Calculated properties

At the r²SCAN level, interstitial Cu in Ga2Al4CrV4SiO24 [P1] shows a binding energy of a single interstitial Cu atom of -0.08 eV, a partial atomic volume of a single added Cu atom of 6.6 Å³ and a difference in total cell magnetic moment (with minus without one interstitial Cu atom) of 1 Bohr magnetons. At the r²SCAN level, Cu_i in KZr2V3O12 [R-3c, rhombohedral] shows a binding energy of a single interstitial Cu atom of -1.75 eV, a partial atomic volume of a single added Cu atom of -7.0 Å³ and a difference in total cell magnetic moment (with minus without one interstitial Cu atom) of 1 Bohr magnetons. At the r²SCAN level, Cu_i in chromatite (calcium chromate) shows a binding energy of a single interstitial Cu atom of -1.06 eV, a partial atomic volume of a single added Cu atom of 7.5 Å³ and a difference in total cell magnetic moment (with minus without one interstitial Cu atom) of 1 Bohr magnetons. At the r2SCAN+rVV10 level, Cu_i in Li2HgGeTe4 [I-42m, tetragonal] (remark: with one Li atom pushed out of its site, may include the filling of a band) shows a binding energy of a single interstitial Cu atom of -0.68 eV. According to r²SCAN, Cu_i in pyrochlore calcium pyroantimonate (remark: may include the filling of a band) has a binding energy of a single interstitial Cu atom of -2.53 eV. At the r2SCAN+rVV10 level, Cu_i in Mg2Sc7InTiTe14Se2 [R3m, rhombohedral] (remark: in a cell of 27 atoms, may include the filling of a band) shows a binding energy of a single interstitial Cu atom of -0.02 eV. According to r²SCAN, Cu_i in CaTe2O7 [P3_121, trigonal] (remark: may include the filling of a band) has a binding energy of a single interstitial Cu atom of 1.16 eV. At the r²SCAN level, interstitial Cu in TlNbO4 [P2/c] shows a binding energy of a single interstitial Cu atom of -1.68 eV, a partial atomic volume of a single added Cu atom of 17.7 Å³ and a difference in total cell magnetic moment (with minus without one interstitial Cu atom) of 1 Bohr magnetons. According to r²SCAN, Cu_i in LiVMoO6 [Cm, monoclinic] has a binding energy of a single interstitial Cu atom of -0.42 eV, a partial atomic volume of a single added Cu atom of -0.8 Å³ and a difference in total cell magnetic moment (with minus without one interstitial Cu atom) of 1 Bohr magnetons. At the r²SCAN level, Cu_i in Zn3In36CrN40 [Pm, monoclinic] (remark: may include the filling of a band) shows a binding energy of a single interstitial Cu atom of -0.70 eV. At the r²SCAN level, Cu_i in Li3Zn4VS8 [P-4, tetragonal] (remark: with one Li atom pushed out of its site) shows a binding energy of a single interstitial Cu atom of 0.50 eV and a partial atomic volume of a single added Cu atom of 0.6 Å³. At the r²SCAN level, interstitial Cu in MgHgS2 [I-42d] (remark: may include the filling of a band) shows a binding energy of a single interstitial Cu atom of -1.54 eV. According to r2SCAN+rVV10, Cu_i in LiInHfZrS6 [C2, monoclinic] (remark: may include the filling of a band) has a binding energy of a single interstitial Cu atom of -0.44 eV. According to r²SCAN, Cu_i in magnesium sulfide [P4, tetragonal] has a binding energy of a single interstitial Cu atom of -1.16 eV, a partial atomic volume of a single added Cu atom of -5.1 Å³ and a difference in total cell magnetic moment (with minus without one interstitial Cu atom) of 1 Bohr magnetons. According to r²SCAN, Cu_i in Ge5O(AsO4)6 [R-3, rhombohedral] (remark: may include the filling of a band) has a binding energy of a single interstitial Cu atom of -2.34 eV. According to r²SCAN, Cu_i in Gd2CrSiO8 [I-4m2, tetragonal] has a binding energy of a single interstitial Cu atom of -0.57 eV, a partial atomic volume of a single added Cu atom of 8.1 Å³ and a difference in total cell magnetic moment (with minus without one interstitial Cu atom) of 0.99 Bohr magnetons.